thallium monoselenide (R-3m) was studied in r²SCAN with spin-orbit coupling, where its E_inv (r2SCAN, negative for inverted bands) equals -0.58 eV.
Lu1 O2 Tl1 (R-3m) was studied in r2SCAN, where its D_calc equals 10.59 g/cc, its ΔE vs. competing phases equals 104 meV/atom and its E_coh equals 5.58 eV per atom.